Calculated properties

Q: What does r2SCAN give for Be₄WTiB₄ (space group No. 65)?
A: The density is 6.30 g/cm3, the cohesive energy of the solid is 5.64 eV per atom and the electronic DOS g(EF) is 0.32 per eV per atom.

Q: What does r2SCAN give for NdPS (space group No. 62)?
A: The density is 5.20 g/cm3 and the energy above the convex hull of competing phases is -61 meV/atom.

Task: estimate the r2SCAN+rVV10 result for CuAu-ordered InAgSe₂.
Answer: density 5.74 g/cm3, energy above the convex hull of competing phases 12 meV/atom and cohesive energy of the solid 3.29 eV per atom
Experiment gives InAgSe2 (I-42d) a cohesive energy of 3.122 eV per atom (heat of atomization). Experiment gives InAgSe2 (chalcopyrite, I-42d) a density of 5.81 g/cm³ (X-ray).

Q: What does r2SCAN+U give for VCrF₅ (space group No. 15)?
A: The density is 3.79 g/cm3.

Task: estimate the r2SCAN+rVV10 result for GaEuF₅ (space group No. 4).
Answer: density 6.00 g/cm3, energy above the convex hull of competing phases 17 meV/atom and cohesive energy of the solid 4.87 eV per atom

Task: estimate the r2SCAN result for HgPtPd₄Gd₂ (space group No. 47).
Answer: density 12.92 g/cm3, energy above the convex hull of competing phases 10 meV/atom, cohesive energy of the solid 4.64 eV per atom and electronic DOS g(EF) 0.19 per eV per atom

Q: What does HSE06 give for TcNbPbNaO₆ (space group No. 8)?
A: The density is 7.01 g/cm3.

Task: estimate the r2SCAN result for V₂Rb₉P₄F₅ (space group No. 67).
Answer: density 3.19 g/cm3, energy above the convex hull of competing phases 29 meV/atom, cohesive energy of the solid 3.41 eV per atom and electronic DOS g(EF) 0.03 per eV per atom

Task: estimate the r2SCAN+rVV10 result for RuLa₂I₂ (space group No. 164).
Answer: density 6.09 g/cm3, energy above the convex hull of competing phases 190 meV/atom and cohesive energy of the solid 4.61 eV per atom

Task: estimate the r2SCAN result for NbTaC (space group No. 156).
Answer: density 11.33 g/cm3, energy above the convex hull of competing phases -3 meV/atom, cohesive energy of the solid 7.98 eV per atom and electronic DOS g(EF) 0.23 per eV per atom

Task: estimate the rev-vdW-DF2 result for GaHgCl₄ (space group No. 2).
Answer: density 4.25 g/cm3 and energy above the convex hull of competing phases 8 meV/atom

Q: What does PBE give for Ga₂IrCo₃V₂ (space group No. 115)?
A: The density is 10.03 g/cm3, the energy above the convex hull of competing phases is 26 meV/atom, the cohesive energy of the solid is 5.13 eV per atom and the electronic DOS g(EF) is 0.51 per eV per atom.